Calculated properties

Within r²SCAN+rVV10, Na₂MoO₂F₄·H₂O [P2₁2₁2₁] is found to have an energy of formation of -2.33 eV/atom.
Zr6InGa [P4/mmm] was studied in r2SCAN, where its energy of formation equals -0.32 eV/atom.
In₂IrBa₆ [P2₁/c] was studied in r2SCAN, where its energy of formation equals -0.36 eV/atom.
Within r2SCAN, SrPd5P3 [Cmcm] is found to have an energy of formation of -0.71 eV/atom.
Within r2SCAN, RuCa₄N₄ [P1̄] is found to have an energy of formation of -0.78 eV/atom.
MgSc₄C₂Sb [P6̄m2] was studied in r2SCAN, where its energy of formation equals -0.65 eV/atom.
Within r²SCAN+rVV10, GaBa₂Te₄ [P2₁/m] is found to have an energy of formation of -1.36 eV/atom.
Y6PtSe4 [Cmcm] was studied in r2SCAN, where its energy of formation equals -1.74 eV/atom.
Within r²SCAN+rVV10, C₁₀H₁₀CoN₄O₄ [P2₁/c] is found to have an energy of formation of -0.33 eV/atom.
L12 Pd₃Mn [Pm3̄m] was studied in r2SCAN, where its energy of formation equals -0.36 eV/atom.
Within r2SCAN, CuPdNi [I4mm] is found to have an energy of formation of 0.03 eV/atom.
Within r2SCAN, MgPbAg₂F₆ [P2₁/c] is found to have an energy of formation of -2.35 eV/atom.
Within r²SCAN+U, InCoLiF₆ [P4₂nm] is found to have an energy of formation of -2.76 eV/atom.
Ga₂PdHf₂ [P4/mbm] was studied in r2SCAN, where its energy of formation equals -0.69 eV/atom.
Within r²SCAN+U, MnNa₂F₅ [P2₁/c] is found to have an energy of formation of -2.95 eV/atom.
Within r²SCAN+rVV10, Ta2S8I [I422] is found to have an energy of formation of -0.68 eV/atom.